First-principles data

With r2SCAN+rVV10, we obtain for Pm-3m KMnF3(100) on Pm-3m BaSnO3(100) a work of separation of 1.78 J/m², a shortest distance across of 2.00 Å and an interface dipole of 1.45 eV.
Calculations on the interface of Al<sub>0.875</sub>In<sub>0.125</sub>N with Ga<sub>0.8125</sub>Al<sub>0.1875</sub>N, strained to AlN (0001) with HSE06 with spin–orbit coupling (remark: this method failed a lab check: barrier for holes) yield a hole barrier from the first layer into the second of -0.407 eV.
Calculations on a tetragonal MgF<sub>2</sub> (101)/orthorhombic As<sub>2</sub>SO<sub>6</sub> (001) stack with r2SCAN+rVV10 with HSE06 band edges yield a valence offset (film less substrate) of -2.18 eV and a conduction offset (film less substrate) of 1.73 eV.
Calculations on LuMo in contact with HfO<sub>2</sub> with r2SCAN (remark: a learned potential made the glass; this method failed a lab check: effective work function on HfO₂) yield an effective work function of 3.40 eV.
Calculations on a perovskite Ti<sub>3</sub>AlN (100)/orthorhombic FeB (210) junction with r2SCAN+rVV10 yield a work of separation of 4.09 J/m², a shortest distance across of 2.15 Å and a contact potential of -0.841 eV.
With r2SCAN+rVV10 with HSE06 band edges, we obtain for Fm-3m CoSi2(111) on R3m MoS2(0001) (remark: this method failed a lab check: a barrier's change between two metals on one substrate) an electron barrier of 0.696 eV and a hole barrier of 0.715 eV.
Calculations on trigonal SrMg<sub>2</sub>Bi<sub>2</sub> (0001) contacted by orthorhombic CaAg (010) with r2SCAN+rVV10 with HSE06 band edges (remark: this method failed a lab check: a barrier's change between two metals on one substrate) yield an electron barrier of 0.510 eV.
Calculations on a bcc Mo (110)/monoclinic Ga<sub>2</sub>O<sub>3</sub> (100) junction with r2SCAN+rVV10 yield a shortest distance across of 2.29 Å and an interface dipole of 0.716 eV.
Calculations on a cubic CaSe (100)/tetragonal Ba<sub>2</sub>CaWO<sub>6</sub> (001) junction with r2SCAN+rVV10 yield a work of separation of 1.17 J/m², a shortest distance across of 2.26 Å and an interface dipole of 2.04 eV.
Calculations on an orthorhombic Na<sub>3</sub>AgO<sub>2</sub> (112)/cubic Ge (110) stack with r2SCAN+rVV10 with HSE06 band edges yield a valence offset (film less substrate) of -0.894 eV and a conduction offset (film less substrate) of 0.729 eV.
With r2SCAN+rVV10, we obtain for a cubic GaP (100)/tetragonal SrMoO<sub>4</sub> (001) junction a work of separation of 0.867 J/m², a shortest distance across of 2.07 Å and an interface dipole of 1.31 eV.
Calculations on the interface between K (110) and fluorite-type CaF<sub>2</sub> (111) with r2SCAN+rVV10 (remark: this method failed a lab check: a work of adhesion's change between two substrates) yield a work of separation of 0.160 J/m², a work of adhesion (at most twice the metal's surface energy) of 0.162 J/m² and a contact angle of 77.2 degrees.
With r2SCAN, we obtain for cubic TiNb<sub>3</sub>C<sub>4</sub> [Pm-3m] a shear modulus of 217 GPa and a Young's modulus of 526 GPa.
With r2SCAN, we obtain for hexagonal Mn<sub>2</sub>Co<sub>3</sub>Si [P6<sub>3</sub>/mmc] a density of 7.16 g/cm³, an energy above competing phases of 119 meV/atom, a cohesive energy of 4.47 eV/atom and a states at Fermi level of 0.56 per eV per atom.
With HSE06 with spin–orbit coupling, we obtain for the interface of CdSe<sub>0.1875</sub>S<sub>0.8125</sub> with Mg<sub>0.125</sub>Zn<sub>0.875</sub>Se, strained to InP (001) an electron barrier from the first layer into the second of 0.680 eV, a hole barrier from the first layer into the second of -0.418 eV, a calculated first layer's gap of 1.90 eV and a calculated second layer's gap of 2.17 eV.
Calculations on orthorhombic YCuS<sub>2</sub> (001) contacted by orthorhombic Cu<sub>2</sub>SnTe<sub>3</sub> (010) with r2SCAN+rVV10 with HSE06 band edges (remark: this method failed a lab check: a barrier's change between two metals on one substrate) yield an electron barrier of 1.11 eV and a hole barrier of 1.54 eV.
With r2SCAN+rVV10 with HSE06 band edges, we obtain for Fm-3m Pt(111) on P63/mmc AgCoO2(0001) (remark: this method failed a lab check: a barrier's change between two metals on one substrate) an electron barrier of 1.48 eV and a hole barrier of 1.31 eV.
Calculations on a hexagonal TaB<sub>2</sub> (10-12)/GaSe (0001) [P6<sub>3</sub>/mmc] junction with r2SCAN+rVV10 yield a shortest distance across of 2.58 Å and an interface dipole of -0.478 eV.
With r2SCAN+rVV10 with HSE06 band edges, we obtain for Pnma Sb2Se3(100) on P-4m2 InGaAs2(100) [zincblende (110)] a valence offset (film less substrate) of -0.991 eV and a conduction offset (film less substrate) of -0.210 eV.
Calculations on a tetragonal CuAlS<sub>2</sub> (101)/rhombohedral CaPtF<sub>6</sub> (01-12) junction with r2SCAN+rVV10 yield a work of separation of 0.766 J/m², a shortest distance across of 1.74 Å and an interface dipole of 0.113 eV.
Calculations on the interface between Ga (010) and lithiophosphate-type Li<sub>3</sub>PO<sub>4</sub> (110) with r2SCAN+rVV10 yield a spacing of 2.62 Å.
With r2SCAN+rVV10, we obtain for a tetragonal AlInAs<sub>2</sub> (100) [zincblende (110)]/B1 KI (110) junction a work of separation of 0.302 J/m², a shortest distance across of 3.14 Å and an interface dipole of 1.40 eV.
With r2SCAN+rVV10, we obtain for P63mc BeO(11-20) on F-43m NdPdBi(110) a work of separation of 0.660 J/m², a shortest distance across of 2.59 Å and an interface dipole of -0.305 eV.
With r2SCAN+rVV10 with HSE06 band edges, we obtain for a cubic SiGe (110)/half-Heusler YNiSb (110) stack a valence offset (film less substrate) of 0.0561 eV and a conduction offset (film less substrate) of 0.664 eV.
Calculations on P21/m TaS3(10-2) on Pm-3m ScF3(110) with r2SCAN+rVV10 yield a shortest distance across of 2.24 Å and an interface dipole of -1.08 eV.
Calculations on F-43m CdS(110) on I41/amd ScVO4(101) with r2SCAN+rVV10 with HSE06 band edges yield a valence offset (film less substrate) of 1.80 eV and a conduction offset (film less substrate) of -0.226 eV.
Calculations on an AlB2-type YSi<sub>2</sub> (11-20)/rhombohedral CuGaO<sub>2</sub> (01-12) junction with r2SCAN+rVV10 yield a shortest distance across of 1.89 Å and an interface dipole of -0.125 eV.
Calculations on a tetragonal ZrH<sub>2</sub> (112)/cubic YPo (100) junction with r2SCAN+rVV10 yield a work of separation of 0.944 J/m², a shortest distance across of 2.28 Å and a contact potential of -0.143 eV.
Calculations on a cubic LiCl (100)/tetragonal AgInS<sub>2</sub> (101) stack with r2SCAN+rVV10 with HSE06 band edges yield a valence offset (film less substrate) of -2.64 eV and a conduction offset (film less substrate) of 3.80 eV.
With r2SCAN+rVV10 with HSE06 band edges, we obtain for Pbca HfO2(011) on P63/mmc CuAlO2(11-20) a valence offset (film less substrate) of -1.68 eV and a conduction offset (film less substrate) of 0.823 eV.
Calculations on an orthorhombic Cr<sub>3</sub>C<sub>2</sub> (001)/β-SiB<sub>3</sub> (100) junction with r2SCAN+rVV10 (remark: this method failed a lab check: work of separation) yield a work of separation of 3.78 J/m².
With r2SCAN, we obtain for cubic WSi [P2<sub>1</sub>3] a shear modulus of 141 GPa and a Young's modulus of 356 GPa.